Simulation summary

Sc3Hf11C13 (R-3m) was studied in PBEsol, where its density equals 10.90 g/cm³, its energy above competing phases equals 38 meV/atom and its states at Fermi level equals 0.29 per eV per atom.
Ti10Ge7 (P-31m) (elements: metals) was studied in r2SCAN, where its energy of the cheapest swap of two unlike atoms equals 3.57 eV.
CsZn₄(BO₃)₃ (P2/c, no. 13) was studied in r2SCAN, where its computed least direct gap equals 3.53 eV.
Within r²SCAN+rVV10, CsScO₂ (P6₃/mmc, no. 194) is found to have a shear modulus of 57 GPa and a Young's modulus of 145 GPa.
Within r2SCAN, TlGaSe₂ (I4/mcm, no. 140) is found to have a computed least direct gap of 0.85 eV.
Within r2SCAN, the (101) surface of BaCN2 (I4/mcm) is found to have a surface energy of 0.63 J/m2.
Within r2SCAN, Rb3GdSc2O6 (I-42d) is found to have a density of 4.13 g/cm³, an energy above competing phases of 71 meV/atom and a cohesive energy of 5.45 eV/atom.
Within r2SCAN, a CsTa₂WTe₂S₄(100) slab (Amm2, no. 38) is found to have an adsorption energy of whole H2 in r2SCAN of -0.07 eV.
a VRu₈Si₇(110) slab (Pm-3m, no. 221) (slab: large) was studied in r2SCAN, where its adsorption energy of C by r2SCAN equals 1.66 eV, its adsorption energy of O by r2SCAN equals -0.94 eV and its adsorption energy of C less that of O by r2SCAN equals 2.60 eV.
RbCuSc2Zr2F16 (P-1) was studied in derived from HSE06, and from the study of self-trapping (r²SCAN, with the carrier's self-interaction removed), with any spin-orbit correction, where its computed band gap, with any spin-orbit shift, less the depth of the self-trapped hole's level equals 1.63 eV.
Within the study of doping limits (r²SCAN, against HSE06's band edges), RbBS₂ (R-3c, no. 167) is found to have a n-type doping limit below the conduction-band bottom of 1.00 eV.
Within r2SCAN, the (001) surface of Ag2Al2TeS3 (C2) is found to have a surface energy of 0.38 J/m2.